Simulation summary

- Sr18NiTi6Ge2O36 [Fmmm]: r2SCAN E_form -3.1 eV/atom
- CuBe2BS4 [Pmn21]: PBEsol E_form -0.8 eV/atom
- CaGeSe2 [Pm]: r2SCAN+rVV10 E_form -1.3 eV/atom
- PrTbTe2 [R-3m]: r2SCAN+rVV10 E_form -1.6 eV/atom
- Cu2Ta4O11 [R-3c]: r2SCAN+U E_form -2.7 eV/atom
- Y2Sc4Si6O21 [C2]: r2SCAN E_form -3.5 eV/atom
- Ag2Zn2ThSiO4(AsO4)2 [C2/c]: r2SCAN E_form -1.9 eV/atom
- Ba7SrCaSi12O15(CN2)6N8 [P1]: PBE0 E_form -1.8 eV/atom
- MgCdZnAs2 [P21/m]: r2SCAN+rVV10 E_form -0.4 eV/atom
- BaPd2Al2 [I4/mmm]: r2SCAN E_form -0.7 eV/atom
- zinc metaborate [I-4]: r2SCAN E_form -2.3 eV/atom
- Ba2Mg4BiSb3 [P-3m1]: r2SCAN E_form -0.9 eV/atom
- ordered Ta1.25Nb0.75O3 [R-3]: HSE06 E_form -2.5 eV/atom
- Y2Sc2Te2Se3S2 [P-1]: r2SCAN E_form -1.8 eV/atom
- NaAsTe2 [I41md]: r2SCAN E_form -0.4 eV/atom
- Fe6Co2Sn [R-3]: r2SCAN E_form 0.0 eV/atom